Simulation summary

r2SCAN+SOC predicts that Ag2SnSe2Te (Cmc21) (remark: doubtful: it includes the strain energy of another functional's geometry) has a formation energy per atom of -0.23 eV/atom.
DFT (PBEsol) gives Mg2SnPb3As4 (Pm) a formation energy per atom of -0.20 eV/atom.
optB88-vdW gives PtZn (P4/nmm) a formation energy per atom of -0.45 eV/atom.
HSE06 hybrid DFT predicts that TaV2N3 (R32) (remark: doubtful: it includes the strain energy of another functional's geometry) has a formation energy per atom of -1.29 eV/atom.
DFT (PBEsol) gives MgCd2ZnSe4 (P-42m) a formation energy per atom of -0.74 eV/atom.
SevenNet-l3i5 (machine-learned potential) gives Ta2MoB4 (Immm) a formation energy per atom of -0.60 eV/atom.
DFT (PBEsol) gives K2SrOsO6 (Fm-3m) a formation energy per atom of -1.74 eV/atom.
HSE06 hybrid DFT predicts that Sc2RuMg2 (I4/mmm) has a formation energy per atom of -0.43 eV/atom.
DFT-LDA predicts that WSi5C6 (P3m1) has a formation energy per atom of -0.05 eV/atom.
r2SCAN+rVV10 gives Cs2Li3At5 (C2/m) (remark: doubtful: it includes the strain energy of another functional's geometry) a formation energy per atom of -1.52 eV/atom.
r2SCAN meta-GGA gives Ti4O (Pm-3m) a formation energy per atom of -1.20 eV/atom.
AM05 gives Ag3InGa2Te6 (C2) (remark: doubtful: it includes the strain energy of another functional's geometry) a formation energy per atom of -0.23 eV/atom.